Simulation summary

monoclinic Y2GeO5 (P21/c), electron carriers / r2SCAN with spin–orbit coupling / thermoelectric power (TEP) at 300 K with doping of 1e+18 per cubic centimetre: -404 μV K⁻¹ / thermoelectric power (TEP) at 300 K with doping of 1e+19 per cubic centimetre: -213 μV K⁻¹ / thermoelectric power (TEP) at 300 K with doping of 1e+20 per cubic centimetre: -69 μV K⁻¹
orthorhombic GeSbS (Pnna), electron carriers / HSE06 with spin–orbit coupling / thermoelectric power (TEP) at 300 K with doping of 1e+18 per cubic centimetre: -529 μV K⁻¹ / thermoelectric power (TEP) at 300 K with doping of 1e+19 per cubic centimetre: -334 μV K⁻¹ / thermoelectric power (TEP) at 300 K with doping of 1e+20 per cubic centimetre: -158 μV K⁻¹ / thermoelectric power (TEP) at 300 K with doping of 1e+21 per cubic centimetre: -50 μV K⁻¹
wurtzite GeSi, holes in the valence band / HSE06 with spin–orbit coupling / thermoelectric power (TEP) at 300 K with doping of 1e+18 per cubic centimetre: 339 μV K⁻¹ / thermoelectric power (TEP) at 300 K with doping of 1e+19 per cubic centimetre: 174 μV K⁻¹ / thermoelectric power (TEP) at 300 K with doping of 1e+20 per cubic centimetre: 77 μV K⁻¹
cubic lithium indium rhodium oxide (LiInRh4O8) (F-43m), electron carriers / HSE06 with spin–orbit coupling / thermoelectric power (TEP) at 300 K with doping of 1e+18 per cubic centimetre: -509 μV K⁻¹ / thermoelectric power (TEP) at 300 K with doping of 1e+19 per cubic centimetre: -313 μV K⁻¹ / thermoelectric power (TEP) at 300 K with doping of 1e+20 per cubic centimetre: -136 μV K⁻¹ / thermoelectric power (TEP) at 300 K with doping of 1e+21 per cubic centimetre: -36 μV K⁻¹
Ba3SnTeS4 (Cmcm), electrons / HSE06 with spin–orbit coupling / thermoelectric power (TEP) at 300 K with doping of 1e+18 per cubic centimetre: -442 μV K⁻¹ / thermoelectric power (TEP) at 300 K with doping of 1e+19 per cubic centimetre: -251 μV K⁻¹ / thermoelectric power (TEP) at 300 K with doping of 1e+20 per cubic centimetre: -96 μV K⁻¹ / thermoelectric power (TEP) at 300 K with doping of 1e+21 per cubic centimetre: -28 μV K⁻¹
tetragonal Na2[B(OH)4]Cl (P4/nmm), electron carriers / HSE06 with spin–orbit coupling / thermoelectric power (TEP) at 300 K with doping of 1e+18 per cubic centimetre: -402 μV K⁻¹ / thermoelectric power (TEP) at 300 K with doping of 1e+19 per cubic centimetre: -211 μV K⁻¹ / thermoelectric power (TEP) at 300 K with doping of 1e+20 per cubic centimetre: -67 μV K⁻¹
palmierite-type Sr3V2O8, electron carriers / r2SCAN with spin–orbit coupling / thermoelectric power (TEP) at 300 K with doping of 1e+18 per cubic centimetre: -694 μV K⁻¹ / thermoelectric power (TEP) at 300 K with doping of 1e+19 per cubic centimetre: -496 μV K⁻¹ / thermoelectric power (TEP) at 300 K with doping of 1e+20 per cubic centimetre: -300 μV K⁻¹ / thermoelectric power (TEP) at 300 K with doping of 1e+21 per cubic centimetre: -118 μV K⁻¹
triclinic bismuth copper sulfide (BiCuS) (P1), holes in the valence band / r2SCAN with spin–orbit coupling (remark: The undoped crystal's own electrons and holes change the coefficient by 10 μV/K or more up to 10²¹ per cm³ at 300 K, up to 10²¹ at 600 K and up to 10²¹ at 900 K, and the second set's often at heavier doping and lower temperature too. Those values, of which some even have their sign reversed, hang on the overlap, and on giving electrons and holes the same relaxation time. r2SCAN can close a real gap. HSE06 gives these bands no gap) / thermoelectric power (TEP) at 300 K with doping of 1e+18 per cubic centimetre: 4 μV K⁻¹ / thermoelectric power (TEP) at 300 K with doping of 1e+19 per cubic centimetre: 4 μV K⁻¹ / thermoelectric power (TEP) at 300 K with doping of 1e+20 per cubic centimetre: 7 μV K⁻¹ / thermoelectric power (TEP) at 300 K with doping of 1e+21 per cubic centimetre: 14 μV K⁻¹
orthorhombic strontium rhodium boride (SrRh2B2) (Fddd), holes in the valence band / HSE06 with spin–orbit coupling / thermoelectric power (TEP) at 300 K with doping of 1e+18 per cubic centimetre: 8 μV K⁻¹ / thermoelectric power (TEP) at 300 K with doping of 1e+19 per cubic centimetre: 8 μV K⁻¹ / thermoelectric power (TEP) at 300 K with doping of 1e+20 per cubic centimetre: 8 μV K⁻¹ / thermoelectric power (TEP) at 300 K with doping of 1e+21 per cubic centimetre: 15 μV K⁻¹
monoclinic palladium bromide (PdBr2) (C2/c), holes in the valence band / HSE06 with spin–orbit coupling / thermoelectric power (TEP) at 300 K with doping of 1e+18 per cubic centimetre: 561 μV K⁻¹ / thermoelectric power (TEP) at 300 K with doping of 1e+19 per cubic centimetre: 363 μV K⁻¹ / thermoelectric power (TEP) at 300 K with doping of 1e+20 per cubic centimetre: 175 μV K⁻¹ / thermoelectric power (TEP) at 300 K with doping of 1e+21 per cubic centimetre: 55 μV K⁻¹
orthorhombic magnesium mercury selenide (Mg3HgSe4) (Pmn21), holes in the valence band / r2SCAN with spin–orbit coupling / thermoelectric power (TEP) at 300 K with doping of 1e+18 per cubic centimetre: 572 μV K⁻¹ / thermoelectric power (TEP) at 300 K with doping of 1e+19 per cubic centimetre: 376 μV K⁻¹ / thermoelectric power (TEP) at 300 K with doping of 1e+20 per cubic centimetre: 193 μV K⁻¹ / thermoelectric power (TEP) at 300 K with doping of 1e+21 per cubic centimetre: 58 μV K⁻¹
triclinic CdH10C8O12 (P-1), electron carriers / r2SCAN with spin–orbit coupling / thermoelectric power (TEP) at 300 K with doping of 1e+18 per cubic centimetre: -698 μV K⁻¹ / thermoelectric power (TEP) at 300 K with doping of 1e+19 per cubic centimetre: -500 μV K⁻¹ / thermoelectric power (TEP) at 300 K with doping of 1e+20 per cubic centimetre: -300 μV K⁻¹ / thermoelectric power (TEP) at 300 K with doping of 1e+21 per cubic centimetre: -91 μV K⁻¹
luzonite (Cu3AsS4), holes in the valence band / r2SCAN with spin–orbit coupling (remark: The undoped crystal's own electrons and holes change the coefficient by 10 μV/K or more up to 10²⁰ per cm³ at 300 K, up to 10²⁰ at 600 K and up to 10²¹ at 900 K, and the second set's often at heavier doping and lower temperature too. Those values hang on the overlap, and on giving electrons and holes the same relaxation time. r2SCAN can close a real gap. HSE06 gives these bands a gap of 0.72 eV) / thermoelectric power (TEP) at 300 K with doping of 1e+18 per cubic centimetre: 23 μV K⁻¹ / thermoelectric power (TEP) at 300 K with doping of 1e+19 per cubic centimetre: 59 μV K⁻¹ / thermoelectric power (TEP) at 300 K with doping of 1e+20 per cubic centimetre: 175 μV K⁻¹ / thermoelectric power (TEP) at 300 K with doping of 1e+21 per cubic centimetre: 65 μV K⁻¹
tetragonal RhSnSbO6 (P42nm), holes in the valence band / HSE06 with spin–orbit coupling (remark: The holes are so heavy that they may hop rather than move in bands, which the calculation assumes) / thermoelectric power (TEP) at 300 K with doping of 1e+18 per cubic centimetre: 784 μV K⁻¹ / thermoelectric power (TEP) at 300 K with doping of 1e+19 per cubic centimetre: 586 μV K⁻¹ / thermoelectric power (TEP) at 300 K with doping of 1e+20 per cubic centimetre: 388 μV K⁻¹ / thermoelectric power (TEP) at 300 K with doping of 1e+21 per cubic centimetre: 195 μV K⁻¹
Cu3P (P63cm), electrons / r2SCAN with spin–orbit coupling (remark: The undoped crystal's own electrons and holes change the coefficient by 10 μV/K or more up to 10²⁰ per cm³ at 300 K, up to 10²¹ at 600 K and up to 10²¹ at 900 K, and the second set's often at heavier doping and lower temperature too. Those values, of which some even have their sign reversed, hang on the overlap, and on giving electrons and holes the same relaxation time. r2SCAN can close a real gap) / thermoelectric power (TEP) at 300 K with doping of 1e+18 per cubic centimetre: 34 μV K⁻¹ / thermoelectric power (TEP) at 300 K with doping of 1e+19 per cubic centimetre: 34 μV K⁻¹ / thermoelectric power (TEP) at 300 K with doping of 1e+20 per cubic centimetre: 34 μV K⁻¹ / thermoelectric power (TEP) at 300 K with doping of 1e+21 per cubic centimetre: -43 μV K⁻¹
pyrite-type MgTe2 (Pa-3), holes in the valence band / HSE06 with spin–orbit coupling / thermoelectric power (TEP) at 300 K with doping of 1e+18 per cubic centimetre: 602 μV K⁻¹ / thermoelectric power (TEP) at 300 K with doping of 1e+19 per cubic centimetre: 404 μV K⁻¹ / thermoelectric power (TEP) at 300 K with doping of 1e+20 per cubic centimetre: 210 μV K⁻¹ / thermoelectric power (TEP) at 300 K with doping of 1e+21 per cubic centimetre: 52 μV K⁻¹
monoclinic Cu2GeO3 (Cc), electron carriers / HSE06 with spin–orbit coupling / thermoelectric power (TEP) at 300 K with doping of 1e+18 per cubic centimetre: -419 μV K⁻¹ / thermoelectric power (TEP) at 300 K with doping of 1e+19 per cubic centimetre: -227 μV K⁻¹ / thermoelectric power (TEP) at 300 K with doping of 1e+20 per cubic centimetre: -76 μV K⁻¹
monoclinic zinc beryllium selenide (ZnBeSe2) (Cm), holes in the valence band / r2SCAN with spin–orbit coupling / thermoelectric power (TEP) at 300 K with doping of 1e+18 per cubic centimetre: 436 μV K⁻¹ / thermoelectric power (TEP) at 300 K with doping of 1e+19 per cubic centimetre: 248 μV K⁻¹ / thermoelectric power (TEP) at 300 K with doping of 1e+20 per cubic centimetre: 112 μV K⁻¹ / thermoelectric power (TEP) at 300 K with doping of 1e+21 per cubic centimetre: 46 μV K⁻¹
tetragonal barium strontium hafnium oxide (BaSr2Hf2O7) (I4/mmm), electron carriers / r2SCAN with spin–orbit coupling / thermoelectric power (TEP) at 300 K with doping of 1e+18 per cubic centimetre: -476 μV K⁻¹ / thermoelectric power (TEP) at 300 K with doping of 1e+19 per cubic centimetre: -279 μV K⁻¹ / thermoelectric power (TEP) at 300 K with doping of 1e+20 per cubic centimetre: -95 μV K⁻¹ / thermoelectric power (TEP) at 300 K with doping of 1e+21 per cubic centimetre: -21 μV K⁻¹
orthorhombic barium strontium magnesium antimonide (BaSrMgSb2) (Cmc21), holes in the valence band / HSE06 with spin–orbit coupling / thermoelectric power (TEP) at 300 K with doping of 1e+18 per cubic centimetre: 378 μV K⁻¹ / thermoelectric power (TEP) at 300 K with doping of 1e+19 per cubic centimetre: 192 μV K⁻¹ / thermoelectric power (TEP) at 300 K with doping of 1e+20 per cubic centimetre: 81 μV K⁻¹ / thermoelectric power (TEP) at 300 K with doping of 1e+21 per cubic centimetre: 24 μV K⁻¹
hexagonal zinc molybdenum nitride (ZnMoN2) (P63/mmc), electron carriers / HSE06 with spin–orbit coupling / thermoelectric power (TEP) at 300 K with doping of 1e+18 per cubic centimetre: -563 μV K⁻¹ / thermoelectric power (TEP) at 300 K with doping of 1e+19 per cubic centimetre: -366 μV K⁻¹ / thermoelectric power (TEP) at 300 K with doping of 1e+20 per cubic centimetre: -178 μV K⁻¹ / thermoelectric power (TEP) at 300 K with doping of 1e+21 per cubic centimetre: -53 μV K⁻¹
trigonal Sr3Ga3SbSi2O14 (P321), holes in the valence band / HSE06 with spin–orbit coupling (remark: The holes are so heavy that they may hop rather than move in bands, which the calculation assumes) / thermoelectric power (TEP) at 300 K with doping of 1e+18 per cubic centimetre: 786 μV K⁻¹ / thermoelectric power (TEP) at 300 K with doping of 1e+19 per cubic centimetre: 587 μV K⁻¹ / thermoelectric power (TEP) at 300 K with doping of 1e+20 per cubic centimetre: 389 μV K⁻¹ / thermoelectric power (TEP) at 300 K with doping of 1e+21 per cubic centimetre: 193 μV K⁻¹
triclinic C16H20FeN14S2 (P-1), electron carriers / r2SCAN with spin–orbit coupling (remark: The electrons are so heavy that they may hop rather than move in bands, which the calculation assumes) / thermoelectric power (TEP) at 300 K with doping of 1e+18 per cubic centimetre: -726 μV K⁻¹ / thermoelectric power (TEP) at 300 K with doping of 1e+19 per cubic centimetre: -527 μV K⁻¹ / thermoelectric power (TEP) at 300 K with doping of 1e+20 per cubic centimetre: -327 μV K⁻¹ / thermoelectric power (TEP) at 300 K with doping of 1e+21 per cubic centimetre: -115 μV K⁻¹
orthorhombic ruthenium boride (RuB2) (Pmmn), electron carriers / r2SCAN with spin–orbit coupling (remark: The undoped crystal's own electrons and holes change the coefficient by 10 μV/K or more up to 10²¹ per cm³ at 300 K, up to 10²¹ at 600 K and up to 10²¹ at 900 K, and the second set's often at heavier doping and lower temperature too. Those values hang on the overlap, and on giving electrons and holes the same relaxation time. r2SCAN can close a real gap. HSE06 gives these bands no gap) / thermoelectric power (TEP) at 300 K with doping of 1e+18 per cubic centimetre: 0 μV K⁻¹ / thermoelectric power (TEP) at 300 K with doping of 1e+19 per cubic centimetre: 0 μV K⁻¹ / thermoelectric power (TEP) at 300 K with doping of 1e+20 per cubic centimetre: 0 μV K⁻¹ / thermoelectric power (TEP) at 300 K with doping of 1e+21 per cubic centimetre: -2 μV K⁻¹